NbIr2Cu (space group I4/mmm) by GGA-PBEsol → DOS near E_F (about ±0.2 eV) 0.589 states/eV per atom, average Fermi velocity 5.004 10⁵ m/s, isotropic shear modulus μ (Hill approximation) 114.2 GPa, Hill-averaged Young's modulus 301.8 GPa, single-crystal elastic constant C11 378.4 GPa, single-crystal elastic constant C12 212.9 GPa